Computed values

At the r2SCAN level, CrCu5P (space group P4/mmm) (remark: not the ground state) shows an electronic density of states near the Fermi level (within about 0.2 eV) of 0.446 states/eV per atom, a spin polarisation near the Fermi level of 26.59 % and a max. atomic spin moment ms of 3.428 Bohr magnetons.
According to HSE06, PtAg2CuIn2 (space group P3m1) has an electronic density of states near the Fermi level (within about 0.2 eV) of 0.215 states/eV per atom.
According to r2SCAN+D3(BJ), Pd3SeS5 (space group R3) (+1% biaxial strain in the (0001) plane) has an electronic density of states near the Fermi level (within about 0.2 eV) of 0.302 states/eV per atom, a strain energy per atom of 2.060 meV per atom and a mean in-plane normal stress in the tension-positive convention of 1.775 GPa.
At the r2SCAN level, Fe3Ni (space group Immm) (at 8 GPa) shows an electronic density of states near the Fermi level (within about 0.2 eV) of 0.699 states/eV per atom, an avg. Fermi velocity vF of 3.654 10⁵ m/s, a spin polarisation near the Fermi level of -62.39 % and a max. atomic spin moment ms of 2.827 Bohr magnetons.